## β-Si3N4(0001) with 6.0 F and 6.0 NH per nm², recoil ejection of H from the surface, 5.455 eV H recoil perpendicular to and away from the surface, site 0.45 Å below the outermost atom, 1 H–N surface bond, cell area 1.50 nm², 0 K, one run
r²SCAN molecular dynamics results
attractive force drawing H back to the surface after 1.8 fs: 5.39 eV/Å
attractive force drawing H back to the surface after 4.46 fs: 2.83 eV/Å
attractive force drawing H back to the surface after 10.15 fs: 0.33 eV/Å
attractive force drawing H back to the surface after 16.85 fs: -0.01 eV/Å
attractive force drawing H back to the surface after 24.91 fs: 0.01 eV/Å
attractive force drawing H back to the surface after 33.11 fs: 0.01 eV/Å

## α-cristobalite SiO2(101) with 2.4 OSiMe3 and 2.4 OH per nm², recoil ejection of H from the surface, one trajectory with 5.152 eV imparted along the outward normal to the topmost atom, H, held to the surface by 1 H-C bond, 1.63 nm² surface cell at 0 K
r²SCAN molecular dynamics results
attractive force drawing H back to the surface after 1.83 fs: 4.47 eV/Å
attractive force drawing H back to the surface after 4.37 fs: 2.60 eV/Å
attractive force drawing H back to the surface after 8.33 fs: 0.89 eV/Å
attractive force drawing H back to the surface after 13.99 fs: 0.25 eV/Å
attractive force drawing H back to the surface after 20.91 fs: 0.04 eV/Å